DFT results

According to PBEsol, a (100) film of YMnSiN (about 7 Å thick (on the ordered crystal's own axes), with Fe for the outermost Mn) has a density of states within about 0.2 eV of the Fermi level of 0.457 states/eV per atom, a spin polarisation near the Fermi level of -14.76 % and a largest spin moment on one atom of 1.726 μB.
At the HSE06 level, a (100) film of Ca2Ni2Ge (about 9 Å thick (on the ordered crystal's own axes), with Li for the outermost Ca) shows a density of states within about 0.2 eV of the Fermi level of 0.419 states/eV per atom.
At the PBEsol level, the (11-20) surface of Ti2Ir3Sn2 (R3m) (8.8 Å film) shows a density of states within about 0.2 eV of the Fermi level of 0.528 states/eV per atom.
At the r2SCAN level, the (001) surface of Bi4ScMg2Ba2 (C2/m) (21.6-Å-thick slab) shows a density of states within about 0.2 eV of the Fermi level of 0.243 states/eV per atom.
At the PBEsol level, the (100) surface of Rh3W (I4/mmm) (9.5-Å-thick slab) shows a density of states within about 0.2 eV of the Fermi level of 0.899 states/eV per atom.
At the HSE06 level, a (101)-oriented film of PdTi2 (thickness ~12 Å, Bi replacing the outermost Ti atoms) shows a density of states within about 0.2 eV of the Fermi level of 0.547 states/eV per atom.
According to PBEsol, the (001) surface of Hf5Ru6Sn (Immm) (6.8 Å film) has a density of states within about 0.2 eV of the Fermi level of 0.774 states/eV per atom.
According to LDA, the (10-10) surface of InIrNb (P-62m) (20.0-Å-thick slab) has a density of states within about 0.2 eV of the Fermi level of 0.555 states/eV per atom.
According to LDA, Au3Sc4Ge (R-3m) has a density of states within about 0.2 eV of the Fermi level of 0.754 states/eV per atom.
At the HSE06 level, Sn3Ni2 (P63/mmc) shows a density of states within about 0.2 eV of the Fermi level of 0.255 states/eV per atom.
At the r²SCAN+rVV10 level, the (010) surface of CrV4Ti (C2/m) (8.3-Å-thick slab) shows a density of states within about 0.2 eV of the Fermi level of 1.238 states/eV per atom.
At the r²SCAN+SOC level, the (11-20) surface of HfTaB4 (P6/mmm) (7.8 Å film) shows a density of states within about 0.2 eV of the Fermi level of 0.199 states/eV per atom.
According to r2SCAN, a (10-10)-oriented film of Bi2Ti6P (thickness t ≈ 12 Å (ordered-cell indices)) (remark: doubtful: the average over energy may be far from the value at the Fermi level itself, and can even change the other way) has a density of states within about 0.2 eV of the Fermi level of 0.758 states/eV per atom.
According to PBEsol, a (010)-oriented film of SnIn5Au3 (≈14-Å-thick layer, film plane {110} in the underlying cubic frame, outermost In exchanged for Ag) has a density of states within about 0.2 eV of the Fermi level of 0.350 states/eV per atom.
According to PBEsol+D3(BJ)-ATM, the (0001) surface of tricopper silicide (P63/mmc) (10.2-Å-thick slab) has a density of states within about 0.2 eV of the Fermi level of 0.362 states/eV per atom.
According to HSE06, the (100) surface of CoEuGe3 (I4mm) (4.2-Å-thick slab) has a density of states within about 0.2 eV of the Fermi level of 0.391 states/eV per atom and a largest spin moment on one atom of 6.943 μB.
According to LDA, the (0001) surface of AlFe2 (P-3m1) (5.1-Å-thick slab) (remark: doubtful) has a density of states within about 0.2 eV of the Fermi level of 0.931 states/eV per atom and a largest spin moment on one atom of 0.000 μB.
At the PBEsol level, the (110) surface of linzhiite (iron disilicide) (11.4-Å-thick slab) shows a density of states within about 0.2 eV of the Fermi level of 0.392 states/eV per atom.
At the rev-vdW-DF2 level, the (100) surface of Rh2YB2C (I4/mmm) (9.4-Å-thick slab) shows a density of states within about 0.2 eV of the Fermi level of 0.311 states/eV per atom.
According to HSE06, the (100) surface of Ti2BN (Cmcm) (4.7-Å-thick slab) has a density of states within about 0.2 eV of the Fermi level of 0.461 states/eV per atom.
According to PBEsol, W2NiCoP4 (P-3m1) has a density of states within about 0.2 eV of the Fermi level of 0.316 states/eV per atom, a shear modulus (Hill average) of 132.0 GPa, a Young's modulus (Hill average) of 332.4 GPa, an elastic constant C11 of 361.3 GPa, an elastic constant C12 of 154.6 GPa and an elastic constant C13 of 154.3 GPa.
At the PBEsol level, the (10-10) surface of CrTaN (P31m) (4.4-Å-thick slab) shows a density of states within about 0.2 eV of the Fermi level of 0.769 states/eV per atom, a spin polarisation near the Fermi level of 6.35 % and a largest spin moment on one atom of 1.194 μB.
At the r2SCAN level, the (010) surface of NiCoZr2 (P21/m) (8.0-Å-thick slab) shows a density of states within about 0.2 eV of the Fermi level of 0.812 states/eV per atom.
According to r²SCAN+rVV10, PdNiAuIn2 (P3m1) has a density of states within about 0.2 eV of the Fermi level of 0.459 states/eV per atom.